First-principles data

1. orthorhombic RhPtO4(010) surface (Cmmm, no. 65), 9.6-Å-thick slab: DFT (PBEsol) DOS near EF (about ±0.2 eV) 0.578 states/eV per atom
2. L12 Ni3Mn(111) surface (Pm-3m, no. 221), 4.0-Å-thick slab: DFT (PBE) DOS near EF (about ±0.2 eV) 1.110 states/eV per atom, spin polarisation in the vicinity of the Fermi level -52.08 %, largest local spin magnetic moment μ_spin 3.574 μB
3. tetragonal LaRhSi3(100) surface (I4mm, no. 107), 8.6-Å-thick slab: DFT (PBEsol) DOS near EF (about ±0.2 eV) 0.465 states/eV per atom
4. B2 CoTi(110) surface (Pm-3m, no. 221), 8.4-Å-thick slab: vdW-DF2 DOS near EF (about ±0.2 eV) 0.843 states/eV per atom, spin polarisation in the vicinity of the Fermi level 22.28 %, largest local spin magnetic moment μ_spin 0.637 μB